Computed values

crystal	case	functional	remark	result
amorphous InGaZnO4 with a low mass density of 5.53 g cm⁻³	Ga atom (bonded to 4 O; 2.66 Å from the defect) at an O vacancy holding one H (charge +1; as H on metal; the missing O was bonded to 1 In, 1 Ga and 1 Zn; nearest metals Zn at 1.9 Å, In at 2.1 Å, Ga at 2.7 Å, Zn at 3.4 Å and Zn at 3.4 Å)	LAK on r2SCAN geometries	such values missed their lab check; a learned potential made the glass; includes a lasting rearrangement of the glass	⁷¹Ga QCC (C_Q) 19.2 MHz
a-InGaZnO (In:Ga:Zn = 1:3:2)	Ga atom (bonded to 4 O at 1.85 to 1.88 Å) (the higher in coupling of 2 such), defect-free, quenched sample 7	HSE06 on r2SCAN geometries	such values missed their lab check; a learned potential made the glass	⁷¹Ga QCC (C_Q) 16.3 MHz
amorphous form of Ga2O3	Ga atom (neighbours O at 1.89, 1.91, 2.03 and 2.06 Å; H at 1.52 Å; nearest metal Ga at 2.84 Å; 1.52 Å from the defect) at an O vacancy holding one H (charge -1; as H on metal; the missing O was bonded to 3 Ga; nearest metals Ga at 1.6 Å, Ga at 1.6 Å, Ga at 2.1 Å, Ga at 3.3 Å and Ga at 3.4 Å)	r2SCAN	such values missed their lab check; a learned potential made the glass; metals trap two of the electrons, and in HSE06 such forms are almost never as stable as charge +1	⁷¹Ga QCC (C_Q) -36.7 MHz; quadrupolar asymmetry parameter ηQ 0.19